First-principles data

r2SCAN+rVV10 shifted to the HSE06 gap run on C3H7O8Yb in P-1 finished: refractive index extrapolated to infinite wavelength = 1.53, clamped-ion dielectric permittivity ε(∞) = 2.35, index of refraction n for 589 nm light = 1.54, optical birefringence (λ → ∞) = 0.175, birefringence value (Δn) at λ = 589 nm = 0.183, constringence = 77
r2SCAN + SOC run on C12H10FN3O in P2_1, no. 4 finished: r²SCAN bandgap including SOC = 2.22 eV